First-principles data

Al(100) slab, initially bare, with S surface coverage of 0.8 atoms per square nanometre, reaction H2S(g) → S(surface) + H2(g), cell area 1.27 nm² by RPBE//r2SCAN+rVV10 (remark: r2SCAN+rVV10 missed its lab check) → ΔEr averaged over coverage from 0 to this value -1.30 eV
initially bare 4H-SiC(11-20) after adsorption of 14.9 HCl per nm², reaction HCl(g) → HCl(surface, split or whole), cell area 1.07 nm² by RPBE//r2SCAN+rVV10 (remark: r2SCAN+rVV10 missed its lab check on metals; a rebuilt layer, which a real surface needn't reach) → ΔEr averaged over coverage from 0 to this value -1.36 eV, mean energy of reaction for raising the coverage from 11.2 per nm² to this value 0.04 eV
Cu(100) slab, initially bare, with S surface coverage of 11.8 atoms per square nanometre, reaction H2S(g) → S(surface) + H2(g), cell area 1.01 nm² by RPBE//r2SCAN+rVV10 (remark: r2SCAN+rVV10 missed its lab check; a rebuilt layer, which a real surface needn't reach) → ΔEr averaged over coverage from 0 to this value -0.49 eV
rearranged, initially bare monoclinic ZrO2(001) surface at an adsorbed HBr coverage of 0.9 nm⁻², reaction HBr(g) → HBr(surface, split or whole), cell area 1.07 nm² by HSE06//r2SCAN+rVV10 (remark: not checked against measurements) → ΔEr averaged over coverage from 0 to this value -2.42 eV
Nb(110) slab, initially bare, with S surface coverage of 1.1 atoms per square nanometre, reaction H2S(g) → S(surface) + H2(g), cell area 0.92 nm² by rev-vdW-DF2//r2SCAN+rVV10 (remark: r2SCAN+rVV10 missed its lab check) → ΔEr averaged over coverage from 0 to this value -3.38 eV
H-terminated Ge(110) surface, one H atop each top Ge atom, after Br substitution of 6.6 H nm⁻², reaction H(surface) + HBr(g) → Br(surface) + H2(g), cell area 1.36 nm² by r2SCAN+rVV10 (remark: this method missed its lab check on metals) → ΔEr averaged over coverage from 0 to this value -0.72 eV, mean energy of reaction for raising the coverage from 4.4 per nm² to this value -0.45 eV
Au(100) slab, initially bare, with Cl surface coverage of 17.8 atoms per square nanometre, reaction HCl(g) → Cl(surface) + 1/2 H2(g), cell area 1.34 nm² by RPBE//r2SCAN+rVV10 (remark: r2SCAN+rVV10 missed its lab check; a lower structure may exist; a rebuilt layer, which a real surface needn't reach) → ΔEr averaged over coverage from 0 to this value 0.52 eV
clean (110) surface of rutile-phase SnO2 following HF adsorption to a coverage of 3.1 molecules/nm², reaction HF(g) → HF(surface, split or whole), cell area 1.29 nm² by rev-vdW-DF2//r2SCAN+rVV10 (remark: not checked against measurements; sensitive to the slab's thickness) → ΔEr averaged over coverage from 0 to this value -1.86 eV, mean energy of reaction for raising the coverage from 2.3 per nm² to this value -1.66 eV
pristine rutile GeO2(110) after substitution of 2 F for each of 5.6 O/nm², reaction O(surface) + 2 HF(g) → 2 F(surface) + H2O(g), cell area 1.07 nm² by r2SCAN+rVV10 (remark: not checked against measurements; sensitive to the slab's thickness) → ΔEr averaged over coverage from 0 to this value -1.29 eV, mean energy of reaction for raising the coverage from 3.7 per nm² to this value -0.94 eV
Cl-adsorbed β-Si3N4(0001) (rearranged, initially bare, 12.0 atoms/nm²), reaction 1/2 Cl2(g) → Cl(surface), cell area 1.50 nm² by r2SCAN+rVV10 (remark: not checked against measurements; a rebuilt layer, which a real surface needn't reach; its edge-sharing tetrahedra may be unusually reactive) → ΔEr averaged over coverage from 0 to this value -1.57 eV, mean energy of reaction for raising the coverage from 9.3 per nm² to this value -0.87 eV
initially bare Mo(211), after adsorbing 1.0 Br per nm², reaction Br(g) → Br(surface), 0.97 nm² cell by RPBE//r2SCAN+rVV10 (remark: r2SCAN+rVV10 missed its lab check; r2SCAN+rVV10's magnetism here may be an artefact) → ΔEr averaged over coverage from 0 to this value -3.77 eV
In0.5Ga0.5As (110) surface, bare before adsorption, with 1.4 × 10¹⁴ Cl atoms/cm² adsorbed, reaction Cl(g) → Cl(surface), cell area 1.46 nm² by rev-vdW-DF2//r2SCAN+rVV10 (remark: r2SCAN+rVV10 missed its lab check on metals; a rebuilt layer, which a real surface needn't reach; the alloy is an ordered stand-in) → ΔEr averaged over coverage from 0 to this value -3.16 eV
Si(111)(2×2) + 7.8 Cl/nm², adsorbed on the bare adatom–rest-atom surface, reaction HCl(g) → Cl(surface) + 1/2 H2(g), cell area 1.53 nm² by r2SCAN+rVV10 (remark: this method missed its lab check on metals; a rebuilt layer, which a real surface needn't reach) → ΔEr averaged over coverage from 0 to this value -1.76 eV
fluorinated TiO2(anatase)(101), 5.2 terminal / 5.2 bridging F per nm², with 2.6 O per nm² replaced by 2 F each, reaction O(surface) + F2(g) → 2 F(surface) + 1/2 O2(g), cell area 1.16 nm² by r2SCAN+rVV10 (remark: not checked against measurements; a rebuilt layer, which a real surface needn't reach) → ΔEr averaged over coverage from 0 to this value -3.93 eV
GaN (10-10) surface, bare before adsorption, with 6.1 × 10¹⁴ Cl atoms/cm² adsorbed, reaction Cl(g) → Cl(surface), cell area 0.99 nm² by RPBE//r2SCAN+rVV10 (remark: not checked against measurements; a rebuilt layer, which a real surface needn't reach) → ΔEr averaged over coverage from 0 to this value -2.48 eV
hydroxylated (111) face of MgO carrying 13.1 bridge-bonded OH groups per square nanometer, onto which 2.2 HCl per square nanometer have been adsorbed, reaction HCl(g) → HCl(surface, split or whole), cell area 0.92 nm² by rev-vdW-DF2//r2SCAN+rVV10 (remark: not checked against measurements) → ΔEr averaged over coverage from 0 to this value -0.86 eV, mean energy of reaction for raising the coverage from 1.1 per nm² to this value -0.69 eV